According to HSE06, N on B's site next to N on B's site in h-BN [P63/mmc] has a binding energy of the complex for N_B⁺¹ + N_B⁺¹ → (N_B-N_B)⁺² (energy cost of separating the pair) of -1.18 eV, a binding energy of the complex for N_B⁰ + N_B⁺¹ → (N_B-N_B)⁺¹ (energy cost of separating the pair) of -0.10 eV and a binding energy of the complex for N_B⁰ + N_B⁰ → (N_B-N_B)⁰ (energy cost of separating the pair) of 0.08 eV.